Computed values

PET-OMat-S (machine-learned potential) run on MgLaAg2 (P63/mmc) finished: formation energy per atom = -0.31 eV per atom
HSE06 run on Zr3RuFe2 (P4/mmm) (remark: doubtful: it includes the strain energy of another functional's geometry) finished: formation energy per atom = -0.20 eV per atom
PBEsol run on ordered Sr2Si0.5Ge0.5O4 (Pc) finished: formation energy per atom = -2.85 eV per atom
MACE-MPA-0 (machine-learned potential) run on Sc8Co6GaGe (I4/mmm) finished: formation energy per atom = -0.43 eV per atom
r²SCAN run on TiZr2Ga2 (P4/mbm) finished: formation energy per atom = -0.62 eV per atom
mBEEF run on Ba3Y4O9 (R3) (remark: doubtful: it includes the strain energy of another functional's geometry) finished: formation energy per atom = -3.52 eV per atom
HSE06 run on ordered Rb0.5Na0.5PbAs (P3m1) finished: formation energy per atom = -0.35 eV per atom
r2SCAN+D3(BJ) run on SnGeSSe3 (P21/m) finished: formation energy per atom = -0.33 eV per atom
HSE06 run on Sr4Cu2Al3 (C2/m) (remark: doubtful: it includes the strain energy of another functional's geometry) finished: formation energy per atom = -0.14 eV per atom
MACE-MPA-0+D3(BJ) (machine-learned potential) run on Li2PtBr6 (P-31m), two-dimensional crystal, 1 monolayer finished: formation energy per atom = -1.09 eV per atom
HSE06 run on Nb3As2P (Imm2) (remark: doubtful: it includes the strain energy of another functional's geometry) finished: formation energy per atom = -0.97 eV per atom
rSCAN run on ordered ZnSnAs0.5Sb1.5 (C2) (remark: doubtful: it includes the strain energy of another functional's geometry) finished: formation energy per atom = -0.14 eV per atom
PBEsol run on WMnNi2 (I4/mmm) finished: formation energy per atom = -0.06 eV per atom
HSE06 run on ScCu5 (P6/mmm) finished: formation energy per atom = -0.11 eV per atom
PBEsol run on KHfBr3 (P63/mmc) finished: formation energy per atom = -1.37 eV per atom
vdW-DF run on Rb2AgRhCl6 (Fm-3m) (remark: doubtful: it includes the strain energy of another functional's geometry) finished: formation energy per atom = -1.46 eV per atom